Computed values

B1 InAs, +2% biaxial strain in the (001) plane
functional: AM05
density of states within about 0.2 eV of the Fermi level: 0.607 states/eV per atom
mean Fermi velocity: 7.995 10⁵ m/s

CdZn6S7 (R3m), +3.6% shear strain between [11-20] and [0001]
functional: PET-OMat-S (machine-learned potential)
energy relative to the unstrained cell: 2.286 meV/atom
shear stress: 0.967 GPa

magnesium vanadium nitride Mg2VN3 (C2/c), on the lattice of Mg2TaN3
functional: DFT-HSE06
calculated band gap: 1.43 eV

ZrMo2CN2 (P3m1), on the lattice of Hf2ZrCN2
functional: DFT-r2SCAN
calculated band gap: 0.00 eV

InGaAl2Sb4 (I-4)
functional: vdW-DF2
formation energy: -0.25 eV/atom

GeSiC2 (P-6m2)
functional: r²SCAN+rVV10
volume: 15.1 Å³/atom

lithium scandium lead oxide LiScPb2O6 (R3)
functional: BLYP
remark: doubtful: it includes the strain energy of another functional's geometry
formation energy: -1.76 eV/atom

TiCo2Ni intermetallic (P4/mmm)
functional: DFT-HSE06
remark: doubtful
calculated band gap: 0.00 eV

NiAl2 intermetallic (Fm-3m)
functional: DFT-PBEsol
remark: without LO-TO splitting
highest zone-center phonon: 318 cm-1

copper oxide Cu3O (P-31m), at 3 GPa
functional: DFT-PBEsol
volume: 10.4 Å³/atom

AuInSn2 intermetallic (P4/mmm)
functional: DFT-r2SCAN
formation energy: 0.06 eV/atom

Al4GaAs3P2 (R3m)
functional: DFT-PBEsol
formation energy: -0.45 eV/atom

Zn2CdSeTe2 (Imm2)
functional: DD-RSH-CAM
calculated band gap: 2.21 eV

HfSnSi2O8 (P2/m)
functional: DFT-HSE06
calculated band gap: 3.85 eV

titanium indium oxide Ti3InO (Cmmm)
functional: DFT-HSE06
calculated band gap: 0.00 eV

ScNaTe2 (P-3m1)
functional: DFT-PBEsol
bulk modulus: 35 GPa

Li4NCl (R-3m), -1% biaxial strain in the (0001) plane
functional: PBE0@PBE
calculated smallest direct gap: 3.843 eV

zirconium ruthenium antimonide ZrRuSb (F-43m)
functional: DFT-PBEsol
volume: 20.5 Å³/atom

strontium manganese rhodium arsenide SrMnRhAs2 (F222)
functional: DFT-r2SCAN
transverse speed of sound in a polycrystal: 2.064 km/s
elastic Debye temperature: 252.0 K

beryllium zinc sulfide Be4ZnS5 (R3m)
functional: SevenNet-l3i5+D3(BJ) (machine-learned potential)
lowest optical phonon at the zone centre (negative if imaginary): 68.23 cm⁻¹

Ge2SnS4 (C2/m)
functional: MS1
formation energy: -0.21 eV/atom

chalcopyrite CdSiAs2, +1% biaxial strain in the (100) plane
functional: DFT-r2SCAN
lowest optical phonon at the zone centre (negative if imaginary): 51.74 cm⁻¹

MoSTe (P-6m2)
functional: HSE06+D3(BJ)
volume: 19.5 Å³/atom

lanthanum scandium oxide LaSc3O6 (R-3)
functional: DFT-r2SCAN
volume: 14.0 Å³/atom